Within DFT (LDA), La-substituted wurtzite GaN (16.7% cation-site substitution) (zero external stress, random alloy modelled by one Ga40La8N48 SQS) (remark: not checked against measurements) is found to have a stiffened longitudinal acoustic velocity along c of 6.79 km/s.

Within DFT (r2SCAN), Sc-substituted wurtzite AlN (33.3% cation-site substitution) ((0001) epitaxial film, +3% biaxial strain, alloy modeled by one Al32Sc16N48 SQS) (remark: not checked against measurements) is found to have a stiffened longitudinal acoustic velocity along c of 8.39 km/s.

Lu-substituted wurtzite GaN (4.17% cation-site substitution) (zero external stress, random alloy modelled by one Ga46Lu2N48 SQS) was studied in DFT (LDA) (remark: not checked against measurements), where its stiffened longitudinal acoustic velocity along c equals 7.70 km/s.

wurtzite Al0.75Sc0.25N alloyed with Ca and Ti at 8.33% and 8.33% of the cation sites, respectively (zero external stress, random alloy modelled by one Al28Sc12Ti4Ca4N48 SQS) was studied in DFT (LDA), where its stiffened longitudinal acoustic velocity along c equals 8.27 km/s.

hexagonal wurtzite GaN containing scandium on 16.7% of cation sites, arranged as whole columns along [0001] (Ga40Sc8N48 periodic cell, no epitaxial constraint, relaxed lattice) was studied in hybrid DFT (HSE06) (remark: not checked against measurements), where its stiffened longitudinal acoustic velocity along c equals 7.74 km/s.

Within hybrid DFT (HSE06), phosphorus-substituted Al0.67Sc0.33N in the wurtzite structure at an anion-site concentration of 4.17% (zero external stress, random alloy modelled by one Al32Sc16P2N46 SQS) is found to have a stiffened longitudinal acoustic velocity along c of 9.02 km/s.

Within DFT (r2SCAN), Gd-substituted wurtzite AlN (16.7% cation-site substitution) ((0001) epitaxial film, +2% biaxial strain, alloy modeled by one Al40Gd8N48 SQS) (remark: not checked against measurements) is found to have a stiffened longitudinal acoustic velocity along c of 8.31 km/s.

w-Zn0.67Mg0.33O with 2.08% Ge and 2.08% compensating vacancies on the cation sublattice (zero external stress, random alloy modelled by one Zn30Mg16GeO48 SQS) was studied in DFT (LDA) (remark: not checked against measurements), where its stiffened longitudinal acoustic velocity along c equals 6.52 km/s.

wurtzite Al0.67Sc0.33N alloyed with Ca and Hf at 2.08% and 2.08% of the cation sites, respectively (zero external stress, random alloy modelled by one Al30Sc16HfCaN48 SQS) was studied in hybrid DFT (HSE06), where its stiffened longitudinal acoustic velocity along c equals 8.44 km/s.

Within r2SCAN+rVV10, wurtzite-structure AlN with an overall cation-site Sc fraction of 25% and the dopants placed only in every other basal plane (Al36Sc12N48 periodic cell, no epitaxial constraint, relaxed lattice) is found to have a stiffened longitudinal acoustic velocity along c of 9.57 km/s.

wurtzite AlN alloyed with Zn and Sn at 25% and 25% of the cation sites, respectively (zero external stress, random alloy modelled by one Al24Zn12Sn12N48 SQS) was studied in DFT (r2SCAN), where its stiffened longitudinal acoustic velocity along c equals 8.05 km/s.

Within DFT (r2SCAN), wurtzite GaN alloyed with Sc at 33.3% of cation sites, with Sc filling contiguous (0001) planes in turn (Ga32Sc16N48 periodic cell, no epitaxial constraint, relaxed lattice) (remark: not checked against measurements) is found to have a stiffened longitudinal acoustic velocity along c of 7.65 km/s.

wurtzite ZnO alloyed with Li and Sc at 16.7% and 16.7% of the cation sites, respectively (zero external stress, random alloy modelled by one Zn32Li8Sc8O48 SQS) was studied in DFT (r2SCAN) (remark: not checked against measurements), where its stiffened longitudinal acoustic velocity along c equals 5.87 km/s.

Within DFT (LDA), Y-substituted wurtzite Al0.83Sc0.17N (16.7% cation-site substitution) (zero external stress, random alloy modelled by one Al32Sc8Y8N48 SQS) is found to have a stiffened longitudinal acoustic velocity along c of 8.22 km/s.

Within DFT (r2SCAN), wurtzite GaN alloyed with Zn and Si at 8.33% and 8.33% of the cation sites, respectively ((0001) epitaxial film, -2% biaxial strain, alloy modeled by one Ga40Zn4Si4N48 SQS) (remark: not checked against measurements) is found to have a stiffened longitudinal acoustic velocity along c of 8.45 km/s.

Within r2SCAN+rVV10, Ti/C co-substituted wurtzite AlN (4.17% of cation sites Ti, 4.17% of anion sites C) (zero external stress, random alloy modelled by one Al46Ti2C2N46 SQS) is found to have a stiffened longitudinal acoustic velocity along c of 10.86 km/s.

Within r2SCAN+rVV10, w-Zn0.67Mg0.33O with 2.08% Hf and 2.08% compensating vacancies on the cation sublattice (zero external stress, random alloy modelled by one Zn30Mg16HfO48 SQS) (remark: not checked against measurements) is found to have a stiffened longitudinal acoustic velocity along c of 6.03 km/s.

phosphorus-substituted Al0.67Sc0.33N in the wurtzite structure at an anion-site concentration of 2.08% (zero external stress, random alloy modelled by one Al32Sc16PN47 SQS) was studied in hybrid DFT (HSE06), where its stiffened longitudinal acoustic velocity along c equals 8.85 km/s.

wurtzite AlN alloyed with Zn and Sn at 4.17% and 4.17% of the cation sites, respectively (zero external stress, random alloy modelled by one Al44Zn2Sn2N48 SQS) was studied in DFT (PBEsol), where its stiffened longitudinal acoustic velocity along c equals 10.16 km/s.

Within DFT (PBEsol), Ga-substituted wurtzite Al0.75Sc0.25N (16.7% cation-site substitution) ((0001) epitaxial film, -3% biaxial strain, alloy modeled by one Al28Sc12Ga8N48 SQS) (remark: not checked against measurements) is found to have a stiffened longitudinal acoustic velocity along c of 9.16 km/s.

wurtzite GaN alloyed with Sr and Sn at 4.17% and 4.17% of the cation sites, respectively (zero external stress, random alloy modelled by one Ga44Sr2Sn2N48 SQS) was studied in DFT (LDA) (remark: not checked against measurements), where its stiffened longitudinal acoustic velocity along c equals 7.65 km/s.

Within DFT (r2SCAN), Ca/O co-substituted wurtzite Al0.67Sc0.33N (4.17% of cation sites Ca, 4.17% of anion sites O) (zero external stress, random alloy modelled by one Al30Sc16Ca2N46O2 SQS) is found to have a stiffened longitudinal acoustic velocity along c of 8.57 km/s.

Within DFT (LDA), Gd-substituted wurtzite AlN (8.33% cation-site substitution) ((0001) epitaxial film, +3% biaxial strain, alloy modeled by one Al44Gd4N48 SQS) (remark: not checked against measurements) is found to have a stiffened longitudinal acoustic velocity along c of 8.90 km/s.

wurtzite AlN with Ca on 16.7% of the cation sites and Si on 16.7% of the cation sites ((0001) film at -1% biaxial strain, one quasi-random Al32Ca8Si8N48 cell) was studied in DFT (LDA) (remark: not checked against measurements), where its stiffened longitudinal acoustic velocity along c equals 9.83 km/s.

wurtzite-type GaN ((0001) growth plane, -3% biaxial strain) was studied in DFT (r2SCAN) (remark: not checked against measurements), where its stiffened longitudinal acoustic velocity along c equals 8.56 km/s.

Within DFT (PBEsol), wurtzite AlN with Mg on 12.5% of the cation sites and Zr on 12.5% of the cation sites, with the dopants filling adjacent basal planes in turn (stress-free, Al36Mg6Zr6N48 cell) is found to have a stiffened longitudinal acoustic velocity along c of 9.33 km/s.

Within r2SCAN+rVV10, wurtzite AlN with Zn on 8.33% of the cation sites and Zr on 8.33% of the cation sites ((0001) film at -1% biaxial strain, one quasi-random Al40Zn4Zr4N48 cell) (remark: not checked against measurements) is found to have a stiffened longitudinal acoustic velocity along c of 9.86 km/s.

wurtzite Al0.67Sc0.33N alloyed with Zn and Hf at 4.17% and 4.17% of the cation sites, respectively (zero external stress, random alloy modelled by one Al28Sc16Hf2Zn2N48 SQS) was studied in hybrid DFT (HSE06), where its stiffened longitudinal acoustic velocity along c equals 8.04 km/s.

Within hybrid DFT (HSE06), wurtzite AlN alloyed with Zn and Ge at 25% and 25% of the cation sites, respectively (zero external stress, random alloy modelled by one Al24Zn12Ge12N48 SQS) is found to have a stiffened longitudinal acoustic velocity along c of 9.05 km/s.

In-substituted wurtzite AlN (33.3% cation-site substitution) ((0001) epitaxial film, +3% biaxial strain, alloy modeled by one Al32In16N48 SQS) was studied in r2SCAN+rVV10 (remark: not checked against measurements), where its stiffened longitudinal acoustic velocity along c equals 7.96 km/s.

In-substituted wurtzite Al0.83Sc0.17N (2.08% cation-site substitution) (zero external stress, random alloy modelled by one Al39Sc8InN48 SQS) was studied in hybrid DFT (HSE06), where its stiffened longitudinal acoustic velocity along c equals 9.71 km/s.

Gd-substituted wurtzite GaN (8.33% cation-site substitution) ((0001) epitaxial film, -2% biaxial strain, alloy modeled by one Ga44Gd4N48 SQS) was studied in DFT (LDA) (remark: not checked against measurements), where its stiffened longitudinal acoustic velocity along c equals 7.52 km/s.